Calculated properties

Crystal	Space group	System	Method	Result
orthorhombic Sc3NiCu2	Cmmm	+3% biaxial strain in the (001) plane	GGA-PBEsol	volume 17 Å³/atom
tetragonal Sr2Mn2OTe2F2	I4/mmm	on the lattice of Sr2Mn2OSe2F2	HISS	computed band gap 2.7 eV